When an O atom (bonded to 2 In and 1 Zn at 1.91 to 2.07 Å) in a-In–Ga–Zn–O with cation ratio In:Ga:Zn = 1:2:1 (defect-free, quenched sample 6) is calculated with HSE06 on r²SCAN geometries (remark: such values missed their lab check; a learned potential made the glass), the ¹⁷O quadrupole coupling C_Q (eQV_zz/h) is 4.41 MHz. When an O atom (bonded to 2 In and 2 Zn; 2.63 Å from the defect) at an O vacancy (charge +2; the missing O was bonded to 1 In and 3 Zn; nearest metals Zn at 2.4 Å, In at 2.4 Å, Zn at 2.5 Å, Zn at 2.7 Å and Zn at 2.9 Å) in indium zinc oxide (amorphous, 1 In per 3 Zn) is calculated with LAK on r²SCAN geometries (remark: such values missed their lab check; a learned potential made the glass), the ¹⁷O quadrupole coupling C_Q (eQV_zz/h) is 4.51 MHz. When an O atom (bonded to 3 Ga; to 4 Ga without the defect; 2.35 Å from the defect) at an O vacancy (charge 0; the missing O was bonded to 4 Ga; nearest metals Ga at 2.0 Å, Ga at 2.1 Å, Ga at 2.3 Å, Ga at 2.3 Å and Ga at 3.1 Å) in amorphous Ga2O3 is calculated with DFT (r2SCAN) (remark: such values missed their lab check; a learned potential made the glass), the ¹⁷O quadrupole coupling C_Q (eQV_zz/h) is 4.52 MHz and the quadrupole asymmetry parameter η is 0.17. When an O atom (bonded to 4 In at 2.07 to 2.41 Å) in indium zinc oxide (amorphous, 5 In per 1 Zn) (defect-free, quenched sample 5) is calculated with DFT (r2SCAN) (remark: such values missed their lab check; a learned potential made the glass; the sign means little, as η is near 1), the ¹⁷O quadrupole coupling C_Q (eQV_zz/h) is 2.70 MHz and the quadrupole asymmetry parameter η is 0.94. We ran LAK on r²SCAN geometries on an O atom (bonded to 2 In and 1 Ga; 2.31 Å from the defect) at interstitial H (charge -1; as a hydroxyl; nearest metals Ga at 2.6 Å, In at 2.7 Å, In at 2.9 Å, In at 2.9 Å and Ga at 2.9 Å) in indium gallium oxide (amorphous, 1 In per 1 Ga) (remark: such values missed their lab check; a learned potential made the glass; metals trap two of the electrons, and in HSE06 such forms are almost never as stable as charge +1) and found that its ¹⁷O quadrupole coupling C_Q (eQV_zz/h) is 5.49 MHz. When an O atom (bonded to 4 In at 2.06 to 2.42 Å) in indium gallium oxide (amorphous, 2 In per 1 Ga) (defect-free, quenched sample 8) is calculated with DFT (r2SCAN) (remark: such values missed their lab check; a learned potential made the glass; the sign means little, as η is near 1), the ¹⁷O quadrupole coupling C_Q (eQV_zz/h) is 2.24 MHz and the quadrupole asymmetry parameter η is 0.94. When an O atom (bonded to 2 In and 2 Zn; 3.80 Å from the defect) at an O vacancy (charge +2; the missing O was bonded to 3 In and 1 Zn; nearest metals In at 2.1 Å, In at 2.4 Å, In at 2.7 Å, Zn at 2.8 Å and Zn at 3.4 Å) in a-In–Ga–Zn–O with cation ratio In:Ga:Zn = 2:1:3 is calculated with LAK on r²SCAN geometries (remark: such values missed their lab check; a learned potential made the glass; includes a lasting rearrangement of the glass), the ¹⁷O quadrupole coupling C_Q (eQV_zz/h) is -2.54 MHz. When an O atom (bonded to 1 In and 3 Zn; 2.87 Å from the defect) at an O vacancy holding one H (charge +1; as H on metal; the missing O was bonded to 3 In and 2 Zn; nearest metals Zn at 1.9 Å, In at 2.1 Å, In at 2.5 Å, In at 2.7 Å and Zn at 2.7 Å) in indium zinc oxide (amorphous, 1 In per 2 Zn) is calculated with DFT (r2SCAN) (remark: such values missed their lab check; a learned potential made the glass), the ¹⁷O quadrupole coupling C_Q (eQV_zz/h) is 1.98 MHz and the quadrupole asymmetry parameter η is 0.41. When an O atom (bonded to 1 In and 3 Zn; 2.92 Å from the defect) at an O vacancy with one H 2.6 Å away (charge -1; as H on metal; the missing O was bonded to 2 In and 2 Zn; the metals nearest to the vacant site are In at 1.6 Å, In at 1.9 Å, Zn at 2.6 Å, Zn at 2.7 Å and Zn at 2.9 Å) in a-In–Ga–Zn–O with cation ratio In:Ga:Zn = 5:1:6 is calculated with DFT (r2SCAN) (remark: such values missed their lab check; a learned potential made the glass; it may ionize in a larger cell; metals trap two of the electrons, and in HSE06 such forms are almost never as stable as charge +1), the ¹⁷O quadrupole coupling C_Q (eQV_zz/h) is -1.83 MHz and the quadrupole asymmetry parameter η is 0.86. When an O atom (bonded to 2 In and 2 Zn; 3.85 Å from the defect) at an O vacancy holding one H (charge -1; as H on metal; the missing O was bonded to 2 In, 1 Ga and 1 Zn; nearest metals In at 1.7 Å, Zn at 2.2 Å, Ga at 2.3 Å, In at 3.1 Å and Ga at 3.4 Å) in a-In–Ga–Zn–O with cation ratio In:Ga:Zn = 2:3:1 is calculated with DFT (r2SCAN) (remark: such values missed their lab check; a learned potential made the glass; it may ionize in a larger cell; metals trap two of the electrons, and in HSE06 such forms are almost never as stable as charge +1), the ¹⁷O quadrupole coupling C_Q (eQV_zz/h) is 2.03 MHz and the quadrupole asymmetry parameter η is 0.08. We ran HSE06 on r²SCAN geometries on an O atom (bonded to 4 In; 3.26 Å from the defect) at interstitial H (charge -1; as H on metal; nearest metals In at 1.8 Å, Zn at 2.7 Å, In at 2.9 Å, In at 3.3 Å and Ga at 3.3 Å) in a-In–Ga–Zn–O with cation ratio In:Ga:Zn = 10:1:1 (remark: such values missed their lab check; a learned potential made the glass; the structure isn't a minimum in HSE06; usually not the lowest form at this charge) and found that its ¹⁷O quadrupole coupling C_Q (eQV_zz/h) is 2.36 MHz. When an O atom (bonded to 4 In; 2.73 Å from the defect) at an O vacancy holding two H (charge 0; as two H on metals; the missing O was bonded to 4 In; nearest metals In at 2.0 Å, In at 2.2 Å, In at 2.3 Å, In at 2.4 Å and In at 3.3 Å) in amorphous In2O3 is calculated with DFT (r2SCAN) (remark: such values missed their lab check; a learned potential made the glass), the ¹⁷O quadrupole coupling C_Q (eQV_zz/h) is 1.33 MHz and the quadrupole asymmetry parameter η is 0.66. We ran HSE06 on r²SCAN geometries on an O atom (bonded to 1 In, 1 Ga and 1 Zn; 3.55 Å from the defect) at an O vacancy holding one H (charge +1; as H on metal; the missing O was bonded to 1 In, 1 Ga and 2 Zn; nearest metals Ga at 1.8 Å, Zn at 2.2 Å, In at 2.5 Å, Zn at 2.9 Å and Ga at 3.2 Å) in amorphous In-Ga-Zn oxide (In:Ga:Zn = 1:1:2) (remark: such values missed their lab check; a learned potential made the glass) and found that its ¹⁷O quadrupole coupling C_Q (eQV_zz/h) is 5.00 MHz. We ran HSE06 on r²SCAN geometries on an O atom (neighbours Ga at 1.85 Å (which has 4 O), Zn at 1.98 Å (4 O), In at 2.11 Å (6 O); 2.54 Å from the defect) at an O vacancy holding one H (charge +1; as H on metal; the missing O was bonded to 2 Ga and 1 Zn; nearest metals Ga at 1.9 Å, Ga at 1.9 Å, Zn at 2.3 Å, Zn at 3.6 Å and Zn at 3.7 Å) in a-In–Ga–Zn–O with cation ratio In:Ga:Zn = 1:4:1 (remark: such values missed their lab check; a learned potential made the glass) and found that its ¹⁷O quadrupole coupling C_Q (eQV_zz/h) is 4.91 MHz and its quadrupole asymmetry parameter η is 0.85. We ran HSE06 on r²SCAN geometries on an O atom (bonded to 3 Ga at 1.88 to 1.89 Å) in gallium zinc oxide (amorphous, 5 Ga per 1 Zn) (defect-free, quenched sample 5) (remark: such values missed their lab check; a learned potential made the glass) and found that its ¹⁷O quadrupole coupling C_Q (eQV_zz/h) is 6.27 MHz. We ran DFT (r2SCAN) on an O atom (bonded to 2 In and 1 Zn at 1.97 to 2.11 Å) in a-In–Ga–Zn–O with cation ratio In:Ga:Zn = 3:2:1 (defect-free, quenched sample 4) (remark: such values missed their lab check; a learned potential made the glass) and found that its ¹⁷O quadrupole coupling C_Q (eQV_zz/h) is 4.49 MHz and its quadrupole asymmetry parameter η is 0.37. We ran DFT (r2SCAN) on an O atom (bonded to 3 In and 1 Ga; 2.90 Å from the defect) (the lower in coupling of 2 such) at an O vacancy (charge 0; the missing O was bonded to 3 In and 1 Ga; nearest metals Ga at 1.6 Å, In at 2.0 Å, In at 2.3 Å, In at 2.7 Å and Ga at 3.4 Å) in indium gallium oxide (amorphous, 3 In per 1 Ga) (remark: such values missed their lab check; a learned potential made the glass; it may ionize in a larger cell) and found that its ¹⁷O quadrupole coupling C_Q (eQV_zz/h) is -3.13 MHz and its quadrupole asymmetry parameter η is 0.72. We ran DFT (r2SCAN) on an O atom (bonded to 1 In and 2 Ga; 3.09 Å from the defect) at an O vacancy holding one H (charge +1; as H on metal; the missing O was bonded to 2 Ga and 1 Zn; nearest metals Ga at 1.7 Å, Zn at 2.1 Å, Ga at 2.8 Å, Zn at 2.9 Å and In at 3.4 Å) in amorphous In-Ga-Zn oxide (In:Ga:Zn = 2:1:2) (remark: such values missed their lab check; a learned potential made the glass; includes a lasting rearrangement of the glass) and found that its ¹⁷O quadrupole coupling C_Q (eQV_zz/h) is 5.40 MHz and its quadrupole asymmetry parameter η is 0.39. We ran LAK on r²SCAN geometries on an O atom (neighbours Zn at 1.84 Å (which has 3 O), Zn at 1.89 Å (4 O), In at 2.07 Å (5 O); 2.65 Å from the defect) at an O vacancy (charge 0; the missing O was bonded to 3 In and 1 Zn; nearest metals In at 1.8 Å, In at 2.1 Å, Zn at 2.4 Å, In at 2.4 Å and Ga at 2.9 Å) in a-In–Ga–Zn–O with cation ratio In:Ga:Zn = 3:1:1 (remark: such values missed their lab check; a learned potential made the glass) and found that its ¹⁷O quadrupole coupling C_Q (eQV_zz/h) is 4.72 MHz and its quadrupole asymmetry parameter η is 0.15. When an O atom (bonded to 1 In and 2 Ga; 3.70 Å from the defect) at interstitial H (charge +1; as a hydroxyl; nearest metals Ga at 2.4 Å, Ga at 2.5 Å, Ga at 2.6 Å, Ga at 3.0 Å and Ga at 3.4 Å) in indium gallium oxide (amorphous, 1 In per 5 Ga) is calculated with LAK on r²SCAN geometries (remark: such values missed their lab check; a learned potential made the glass), the ¹⁷O quadrupole coupling C_Q (eQV_zz/h) is 3.88 MHz. When an O atom (bonded to 1 In and 2 Ga; to 2 In and 2 Ga without the defect; 3.17 Å from the defect) at interstitial H (charge -1; as H on metal; nearest metals In at 1.8 Å, Zn at 2.0 Å, In at 2.6 Å, Ga at 3.0 Å and Ga at 3.2 Å) in a-In–Ga–Zn–O with cation ratio In:Ga:Zn = 4:1:1 is calculated with HSE06 on r²SCAN geometries (remark: such values missed their lab check; a learned potential made the glass; usually not the lowest form at this charge), the ¹⁷O quadrupole coupling C_Q (eQV_zz/h) is 4.96 MHz. We ran LAK on r²SCAN geometries on an O atom (bonded to 3 In; 2.96 Å from the defect) at an O vacancy holding one H (charge +1; as H on metal; the missing O was bonded to 3 In; nearest metals In at 1.7 Å, In at 2.0 Å, In at 3.3 Å, Zn at 3.5 Å and In at 3.6 Å) in indium zinc oxide (amorphous, 2 In per 1 Zn) (remark: such values missed their lab check; a learned potential made the glass; includes a lasting rearrangement of the glass) and found that its ¹⁷O quadrupole coupling C_Q (eQV_zz/h) is 4.04 MHz. We ran HSE06 on r²SCAN geometries on an O atom (bonded to 1 In and 2 Ga; 3.42 Å from the defect) at an O vacancy (charge +2; the missing O was bonded to 1 In, 1 Ga and 2 Zn; nearest metals Zn at 1.9 Å, Ga at 2.2 Å, In at 2.6 Å, Zn at 2.7 Å and Zn at 3.0 Å) in InGaZnO4 (amorphous, low density, 4.75 g/cm³) (remark: such values missed their lab check; a learned potential made the glass; includes a lasting rearrangement of the glass) and found that its ¹⁷O quadrupole coupling C_Q (eQV_zz/h) is 6.12 MHz. We ran DFT (r2SCAN) on an O atom (bonded to 2 In and 2 Zn; 3.12 Å from the defect) at an O vacancy holding one H (charge -1; as H on metal; the missing O was bonded to 1 In and 2 Zn; nearest metals Zn at 1.7 Å, In at 1.9 Å, Zn at 2.0 Å, Zn at 3.1 Å and Zn at 3.4 Å) in indium zinc oxide (amorphous, 1 In per 1 Zn) (remark: such values missed their lab check; a learned potential made the glass; it may ionize in a larger cell; metals trap two of the electrons, and in HSE06 such forms are almost never as stable as charge +1) and found that its ¹⁷O quadrupole coupling C_Q (eQV_zz/h) is 2.51 MHz and its quadrupole asymmetry parameter η is 0.51.